First-principles data

## SnSi2Ge3 [P3m1], -1.5% uniaxial strain along [1-100]
GFN1-xTB (tight binding) results
E(ε) − E(0): 1.378 meV/atom
σ (uniaxial, tension positive): -1.063 GPa

## WGeSi [C2/m]
PBEsol results
remark: doubtful
electronic density of states near the Fermi level (within about 0.2 eV): 0.164 states/eV per atom

## NbTiS4, ultrathin sheet, keeping the NbWS4 lattice
RPBE results
net magnetic moment μ: 0.16 μB per atom

## As2Sb2Se3Te3 [Cm]
PBE+D3(BJ) results
cell volume per atom: 26.7 Å³ per atom

## copper magnesium tin sulfide (Cu2MgSnS4) [P-3m1]
CHGNet 0.3.0 (machine-learned potential) results
cell volume per atom: 23.0 Å³ per atom

## LaZn2 [P6/mmm], [1-100], [0001] shear strain component = +0.75%
PBEsol results
nearest-neighbor distance averaged over all atoms: 2.830 Å
shortest center-to-vertex distance in the La coordination polyhedron: 3.174 Å
maximum distance from La to its first-shell neighbors: 3.506 Å

## LaScO3 [P63/mmc], +3% uniaxial strain along [0001], other dimensions held
PBEsol results
lowest zone-center optical phonon frequency (negative if imaginary): 74.39 cm-1
one-third of the trace of the high-frequency dielectric tensor: 4.468

## MnGa2O4 [Fd-3m]
PBEsol results
transverse acoustic velocity vT in polycrystalline form: 3.329 km/s
Debye temperature from elastic wave velocities: 505.0 K

## lead(II) titanate (PbTiO3) [P4mm]
revPBE results
calculated lowest direct band-gap energy E_dir: 1.937 eV

## β-stannous sulfide [Cmcm]
rev-vdW-DF2 results
density ρ: 5.190 g cm⁻³
nearest-neighbor distance averaged over all atoms: 2.604 Å
unit-cell parameter a: 4.086 Å
length of lattice vector b: 11.51 Å
length of lattice vector c: 4.102 Å
average S-site bond length (5 nearest neighbors): 2.847 Å
lab value: SnS (Pnma): density = 5.08 g/cm³ (288 to 298 K)

## Pb2ZrSnO6 [I4/m]
SevenNet-0 (machine-learned potential) results
cell volume per atom: 14.3 Å³ per atom

## WMo2N3 [C2/m], biaxially strained by +2% in the (001) plane
PBEsol results
unit-cell parameter a: 15.02 Å
length of lattice vector b: 2.885 Å
length of lattice vector c: 5.614 Å
density ρ: 11.41 g cm⁻³
nearest-neighbor distance averaged over all atoms: 2.169 Å
shortest center-to-vertex distance in the W coordination polyhedron: 2.161 Å

## ordered PbS0.2Te0.8 [I4/mmm], 4.5 GPa
PBEsol results
relative volume change: -7.792 %

## MoGeSi [I4mm], -1.5% uniaxial strain parallel to [001]
r2SCAN results
remark: doubtful
electronic density of states near the Fermi level (within about 0.2 eV): 0.077 states/eV per atom

## H2O [C2221]
HSE06@PBE results
calculated E_gap: 6.96 eV
lab value: H2O (ice, P63/mmc): optical gap = 7.4 eV (ultraviolet absorption edge)

## InCrF5 [Cmcm]
PBE+U results
cell volume per atom: 15.8 Å³ per atom

## VNbO4 [Pmma]
HSE06 results
net magnetic moment μ: 0.30 μB per atom

## ScAu2 [I4/mmm], keeping the ScCu2 lattice
PBEsol results
electronic density of states near the Fermi level (within about 0.2 eV): 0.286 states/eV per atom
⟨vF⟩: 6.278 10⁵ m/s

## Fe7Co4Ni3 [Pm], [001], [010] shear strain component = +2.25%
PBEsol results
nearest-neighbor distance averaged over all atoms: 2.443 Å
shortest center-to-vertex distance in the Ni coordination polyhedron: 2.445 Å
maximum distance from Ni to its first-shell neighbors: 2.513 Å

## Hf2ZrSe6 [Immm]
WC results
DOS(EF): 0.269 states/eV per atom

## CuIn2 [I4/mmm]
RPBE results
electronic density of states near the Fermi level (within about 0.2 eV): 0.421 states/eV per atom
⟨vF⟩: 11.42 10⁵ m/s

## MgMnZnN3 [Cc]
PBEsol results
net magnetic moment μ: 0.32 μB per atom

## α-quartz silicon(IV) oxide, biaxially strained by -1% in the (0001) plane
PBEsol results
unit-cell parameter a: 4.898 Å
length of lattice vector c: 5.452 Å
density ρ: 2.642 g cm⁻³
nearest-neighbor distance averaged over all atoms: 1.620 Å
shortest center-to-vertex distance in the O coordination polyhedron: 1.620 Å
maximum distance from O to its first-shell neighbors: 1.624 Å
lab value: unstrained SiO2 (α-quartz, P3121): a = 4.91, c = 5.371 Å (natural mineral, XRD Rietveld); unstrained SiO2 (β-quartz (low-temperature, trigonal), P3121): density = 2.65 g/cm³ (298 K)

## Fe3Co4Ni5 [Pmmm]
LDA results
remark: doubtful: it includes the strain energy of another functional's geometry
formation energy from the elements: 0.02 eV atom⁻¹